Calculated properties

[r2SCAN+rVV10] Rb2Hg3Sn2F12 (C2/m, #12): formation energy from the elements = -2.46 eV atom⁻¹
[r2SCAN meta-GGA] MgRh3 (Imm2, #44): formation energy from the elements = -0.27 eV atom⁻¹